Calculated properties

* LiZr2N3 (0001) (P-3m1): r2SCAN IP 3.55 eV
* CuAlSeS (I212121): HSE06 net magnetic moment μ 0.00 μB/atom
* NiTeO3 (P63): r2SCAN+U net magnetic moment μ 0.00 μB/atom
* Zr9Be8PbSi8Bi (P3m1): PBEsol shear elastic modulus 82 GPa, modulus of elasticity 201 GPa
* Ba4Cu5Ag (R3m): r2SCAN mass per unit volume 5.39 g cm⁻³, decomposition energy (negative if stable) 35 meV per atom, atomisation energy per atom 3.09 eV/atom, total density of states (TDOS) at EF 0.54 per eV per atom
* hafnon (hafnium(IV) silicate): r2SCAN energy of the next band above the CBM at the same k-point, relative to the CBM 0.08 eV, minimum VB1–VB2 splitting over states near the VBM 0.18 eV, minimum eigenvalue of the hole effective-mass tensor 1.85 m0, hole effective mass in the heaviest direction 6.11 m0, splitting between the spin-up and spin-down valence band maxima 0.00 eV, separation ΔE between the top valence band and the next lower band at the hole band edge 0.56 eV
* Zn2Hf5O12 (P-1): PBE0 theoretical smallest direct band-gap energy Eg,dir 6.60 eV, mass per unit volume 9.14 g cm⁻³
* RbSc3Hf2N6 (P63/mmc): r2SCAN net magnetic moment μ 0.00 μB/atom
* K6Bi2O (C2/c), (112) surface: r2SCAN+rVV10 E_surf 0.35 J/m^2
* dizirconium trioxide (P-4m2), compare: mixture: LDA LDA equilibrium volume 10.80 A^3/atom, LDA formation energy -3.537 eV/atom
* Co3Pt (P2/m): r2SCAN mean atomic volume 12.2 A^3/atom
* La3CuSnSe7 (P63): an optimally tuned hybrid (PBE-based, with a spin-orbit correction) theoretical lowest direct band gap minus fundamental band gap from the optimally tuned hybrid 0.08 eV